Simulation summary

## CsRhGeSeS₃ [R3̄, #148]
r²SCAN results
volume: 28.5 Å³/atom

## TaIr₇ [Fm3̄m, #225]
r²SCAN results
shear modulus: 228 GPa
Young's modulus: 564 GPa

## Mg₂HfTe₄ (110) surface [P4₁22, #91]
r²SCAN+rVV10 results
surface energy: 0.46 J/m2

## Sr₁₅SnW₈O₄₀ [P1, #1]
r²SCANh results
theoretical band gap with spin-orbit coupling: 3.29 eV
density: 6.64 g/cm³
energy above competing phases: 29 meV/atom

## VSiO₃ [C2/c, #15]
HSE06 results
theoretical least direct gap: 3.49 eV

## CsScO2 [C2/c]
HSE06 results
theoretical band gap: 4.77 eV

## Cu3P [I-43d]
r²SCAN results
formation energy: -0.08 eV/atom
lab value: Cu3P (P63cm): formation enthalpy = -152.3 kJ/mol (298 K)

## SrCuAs [P63/mmc]
r²SCAN results
volume: 22.3 Å³/atom